Computed values

According to MACE-MPA-0 (machine-learned potential), Al₂InGaS₆ (R3, no. 146) has an E_f of -0.73 eV atom⁻¹. At the LDA level, ZrMoN₂ (R-3m, no. 166) (remark: doubtful: it includes the strain energy of another functional's geometry) shows an E_f of -1.36 eV atom⁻¹. At the PBE level, Li2SeO4 (Cmcm) (remark: doubtful: it includes the strain energy of another functional's geometry) shows an E_f of -1.37 eV atom⁻¹. When Li2SeO4 (R-3) is measured, the formation enthalpy is -1127.7 kJ/mol (single crystal, 298.15 K, solution calorimetry). At the PBEsol level, Sc3TiN4 (Pm-3m) shows an E_f of -2.03 eV atom⁻¹. According to PBEsol, LaSc₂AlO₆ (Pmn2₁, no. 31) has an E_f of -3.31 eV atom⁻¹. At the MACE-MPA-0 (machine-learned potential) level, sylvanite AuAgTe₄ shows an E_f of -0.10 eV atom⁻¹. According to r²SCAN, YScGa₂N₄ (Cm, no. 8) has an E_f of -1.06 eV atom⁻¹. According to PBE, SnO₂ (P6₃22, no. 182) (remark: doubtful: it includes the strain energy of another functional's geometry) has an E_f of -1.25 eV atom⁻¹. When SnO2 (P42/mnm) is measured, the formation enthalpy is -577.6 kJ/mol (298 K). At the PBE level, trirutile ZnTa₂O₆ (remark: doubtful: it includes the strain energy of another functional's geometry) shows an E_f of -2.61 eV atom⁻¹. At the r²SCAN level, tetragonal PtS shows an E_f of -0.57 eV atom⁻¹. As measured, PtS (P42/mmc) has a formation enthalpy of -81.6 kJ/mol (cooperite). At the PBEsol level, ScGaAl2N4 (P2/m) shows an E_f of -1.21 eV atom⁻¹. According to r²SCAN, AlGa₄P₃As₂ (R3m, no. 160) (remark: doubtful: it includes the strain energy of another functional's geometry) has an E_f of -0.53 eV atom⁻¹. At the PBEsol level, Pb₂BiNbO₆ (P4/mmm, no. 123) (remark: doubtful: it includes the strain energy of another functional's geometry) shows an E_f of -1.46 eV atom⁻¹. At the optB88-vdW level, FePtNi₆ (P4/mmm, no. 123) shows an E_f of -0.06 eV atom⁻¹. At the SevenNet-0 (machine-learned potential) level, YTiSi (P4/nmm, no. 129) shows an E_f of -0.70 eV atom⁻¹. According to LDA, TaRe (Cmmm, no. 65) has an E_f of -0.19 eV atom⁻¹. According to PBE, Ni₂GeSi (Pmm2, no. 25) has an E_f of -0.30 eV atom⁻¹. According to PBE, TiTa (P3m1, no. 156) (remark: doubtful: it includes the strain energy of another functional's geometry) has an E_f of 0.16 eV atom⁻¹. According to PBEsol, Ag₂S (Cmcm, no. 63) (input structure: Cmcm, No. 63) has an E_f of -0.04 eV atom⁻¹. Measurements on Ag2S (rhombic, P21/c) find a formation enthalpy of -32 kJ/mol (298 K). According to LDA, theta-Al₂Cu (I4/mcm, no. 140) (remark: doubtful: it includes the strain energy of another functional's geometry) has an E_f of -0.19 eV atom⁻¹. When it is measured, the formation enthalpy is -9.75 kcal/mol, or -0.141 eV/atom (298 K). According to PET-OMat-S (machine-learned potential), Sc₇AlN₈ (P2/m, no. 10) has an E_f of -1.84 eV atom⁻¹. At the LAK level, Pb₃C₂Ge (Imm2, no. 44) (remark: doubtful: it includes the strain energy of another functional's geometry) shows an E_f of 1.17 eV atom⁻¹. According to PBEsol, HfTiSi₂ (R-3m, no. 166) has an E_f of -0.54 eV atom⁻¹. According to PBE, delta2-MoN (remark: doubtful: it includes the strain energy of another functional's geometry) has an E_f of -0.42 eV atom⁻¹. As measured, MoN (phase not stated) has a formation enthalpy of -70 kJ/mol.